DFT results

Task: estimate the PBE0-D3(BJ) result for gaseous RhCp(C2H4)2.
Answer: electric dipole moment 0.77 D, E(HOMO) -5.74 eV, computed ε_LUMO − ε_HOMO 5.27 eV, zero point energy 507.7 kJ/mol, standard entropy S° at 298 K 428 J/(mol K) and harmonic frequency of the mode with the highest IR intensity 807 cm-1

Q: What does ωB97X-D3(BJ) give for gaseous HOSiH2OSiH2Cl?
A: The dipole moment μ is 0.84 D.

Q: What does ωB97M-V without VV10//ωB97X-D3(BJ) give for gaseous Cu(allyl) (name: (allyl)copper)?
A: The μ is 2.67 D.

Q: What does PBE0-D3(BJ) give for gaseous cod (cod: 1,5-cyclooctadiene)?
A: The dipole moment μ is 0.24 D, the HOMO energy (E_HOMO) is -6.86 eV, the computed HOMO–LUMO separation is 6.66 eV, the zero-point vibration energy is 474.7 kJ/mol and the standard entropy S° at 298 K is 349 J/(mol K).

Q: What does ωB97M-V without VV10//ωB97X-D3(BJ) give for gaseous SnOF (name: fluorooxotin)?
A: The μ is 3.47 D.

Q: What does ωB97M-V without VV10//ωB97X-D3(BJ) give for gaseous RuCl(OH) (name: chloro(hydroxo)ruthenium)?
A: The μ is 2.42 D.

Q: What does ωB97X-D3(BJ) give for gaseous IrH(acac)(cod)(OH) (acac: acetylacetonate, cod: 1,5-cyclooctadiene)?
A: The dipole moment μ is 3.20 D.

Task: estimate the ωB97M-V without VV10//ωB97X-D3(BJ) result for gaseous TiCl3(OMe) (name: trichloro(methoxo)titanium).
Answer: μ 3.76 D

Q: What does rev-vdW-DF2 give for gaseous Sn(C6H11S)4 (C6H11S has SMILES [S-]C1CCCCC1) (from the crystal with space group P42/n, 2 formula units per primitive cell)?
A: The dipole moment μ is 0.01 D, the lowest harmonic vibrational frequency is 5 cm-1 and the average Sn–S bond length is 2.426 angstrom.

Q: What does ωB97M-V without VV10//ωB97X-D3(BJ) give for gaseous InH2(SiMe3) (name: dihydrido(trimethylsilyl)indium)?
A: The μ is 1.62 D.

Q: What does PBE0-D3(BJ) give for gaseous BMe3(NHMe2)?
A: The electric dipole moment is 4.55 D, the E(HOMO) is -7.29 eV, the computed ε_LUMO − ε_HOMO is 6.83 eV, the zero point energy is 556.7 kJ/mol, the standard entropy S° at 298 K is 398 J/(mol K) and the harmonic frequency of the mode with the highest IR intensity is 3063 cm-1.

Task: estimate the ωB97X-D3(BJ) result for gaseous MoO(OSiH2OSiH2OH)F3.
Answer: dipole moment μ 3.36 D

Task: estimate the scalar-relativistic r2SCAN result for an isolated pair of neutral Be and Sc atoms (lowest electronic state found, positive if the Sc end is positive).
Answer: dipole moment at a separation of 2.2 Å 1.97 D

Q: What does PBE0-D3(BJ) give for gaseous BH2(NHMe)?
A: The electric dipole moment is 2.03 D, the E(HOMO) is -7.89 eV, the computed ε_LUMO − ε_HOMO is 7.72 eV, the zero point energy is 201.6 kJ/mol, the standard entropy S° at 298 K is 268 J/(mol K) and the harmonic frequency of the mode with the highest IR intensity is 2649 cm-1.

Q: What does PBE0-D3(BJ) give for gaseous [SiCl2]2?
A: The electric dipole moment is 1.48 D, the E(HOMO) is -7.07 eV, the computed ε_LUMO − ε_HOMO is 3.42 eV, the zero point energy is 20.4 kJ/mol, the standard entropy S° at 298 K is 410 J/(mol K) and the harmonic frequency of the mode with the highest IR intensity is 570 cm-1.

Q: What does ωB97X-D3(BJ) give for gaseous Pt(SiH2CH3)(CH3)(CO)2?
A: The dipole moment μ is 2.08 D.

Task: estimate the ωB97X-D3(BJ) result for gaseous Ir(chd)Cl (chd: 1,3-cyclohexadiene).
Answer: dipole moment μ 4.55 D

Task: estimate the PBE0-D3(BJ) result for gaseous Hf(MeCp)Et3.
Answer: electric dipole moment 1.31 D, E(HOMO) -6.51 eV, computed ε_LUMO − ε_HOMO 5.88 eV, zero point energy 791.6 kJ/mol, standard entropy S° at 298 K 588 J/(mol K) and harmonic frequency of the mode with the highest IR intensity 3017 cm-1

Task: estimate the ωB97M-V without VV10//ωB97X-D3(BJ) result for gaseous GeMe2(iPr) (name: isopropyldimethylgermanium).
Answer: μ 0.52 D

Q: What does ωB97M-V without VV10//ωB97X-D3(BJ) give for gaseous WI5 (name: tungsten pentaiodide)?
A: The μ is 2.26 D.

Q: What does scalar-relativistic r2SCAN give for an isolated Cr⁰–Os⁰ atom pair (sign convention: + for a positive Os end, state: lowest found)?
A: The dipole moment at a separation of 0.3 Å is 0.02 D, the dipole moment at a separation of 0.35 Å is 0.78 D, the dipole moment at a separation of 0.4 Å is -2.20 D, the dipole moment at a separation of 0.45 Å is 0.74 D, the dipole moment at a separation of 0.5 Å is -1.32 D and the dipole moment at a separation of 0.6 Å is -0.33 D.

Task: estimate the ωB97X-D3(BJ) result for gaseous Hf(SiCl(OSiH3)2)CpCl2.
Answer: dipole moment μ 4.00 D

Task: estimate the ωB97M-V without VV10//ωB97X-D3(BJ) result for gaseous SiFBrI (name: bromofluoroiodosilyl radical).
Answer: μ 0.85 D

Q: What does PBE0-D3(BJ) give for gaseous SiMe2(NMe2)2?
A: The electric dipole moment is 0.07 D, the E(HOMO) is -5.99 eV, the computed ε_LUMO − ε_HOMO is 5.73 eV, the zero point energy is 628.7 kJ/mol, the standard entropy S° at 298 K is 477 J/(mol K) and the harmonic frequency of the mode with the highest IR intensity is 2971 cm-1.